Computed values

r2SCAN+rVV10 run on AlSI [C2/m, #12] finished: volume = 29.8 Å³/atom
GGA-PBEsol run on AlGa₃P₂As₂ [P3m1, #156], [11̄00] axis strained uniaxially by +0.8% (remark: doubtful) finished: static dielectric constant = 13.0
r²SCAN run on Ca₂Si₃O₈ [C2/m, #12] finished: electron effective mass = 0.50 m_e
BLYP run on LaRuGe [P4/nmm] finished: formation energy = -0.64 eV/atom